Computed values

With r2SCAN ΔSCF on r2SCAN+rVV10 geometries, we obtain for a Ge atom (in GeH3O3; bonded to 2 H and O, and to O of the surface) of the adsorbed product of the step O-GeH3* + O3 → O-GeH2(OOOH)* (earlier: Ge2H6 binds at O-H and loses GeH3 as GeH4; GeH3 = germyl) on α-cristobalite SiO2(101) surface with 4.9 single silanol groups per nm² (coverage = 0.61/nm2) (remark: its lab check passed, but had no case like this; a 3p hole stands in for the 3d one; the product may have lower forms) a core-level Ge 3d5/2 binding energy (from the vacuum level of the adsorbate-free surface, calibrated to one measured line) of 37.65 eV.

With PBEsol ΔSCF on r2SCAN+rVV10 geometries, we obtain for a surface Ge atom (bonded to 3 Ge, and to Al of the adsorbate; 0.2 Å below the adsorbate-free surface's top heavy atom; one of 2 alike) beside the adsorbed product of the step AlMe3 → AlMe2* + Me* on pristine p(2×2)-reconstructed Ge(100) with buckled dimers (coverage = 0.78/nm2) (remark: its lab check passed, but had no case like this; a 3p hole stands in for the 3d one; the product may have lower forms) a core-level Ge 3d5/2 binding energy (from the vacuum level of the adsorbate-free surface, calibrated to one measured line) of 33.31 eV and a core-level Ge 3d5/2 binding-energy shift (relative to the substrate's own line) of -0.51 eV.

With r2SCAN ΔSCF on r2SCAN+rVV10 geometries, we obtain for a surface Ge atom (bonded to Cl and 2 Si, and to O of the adsorbate; 2.1 Å below the adsorbate-free surface's top heavy atom) beside reacted RuO4 (split into O2Ru (on Ge and Si), O (on Ge and Si) and O (on Si)) on Si0.5Ge0.5(100)-2×1 with 1 ML of Cl (one on every dimer atom) (coverage = 0.82/nm2) (remark: its lab check passed, but had no case like this; one random arrangement of the alloy; a 3p hole stands in for the 3d one; other products may be lower) a core-level Ge 3d5/2 binding energy (from the vacuum level of the adsorbate-free surface, calibrated to one measured line) of 36.18 eV, a core-level Ge 3d5/2 binding-energy shift (relative to the substrate's own line) of 1.20 eV, an initial-state part of the Ge 3d5/2 shift (relative to the substrate's own line) of 0.68 eV and a final-state (screening) part of the Ge 3d5/2 shift (relative to the substrate's own line) of 0.52 eV.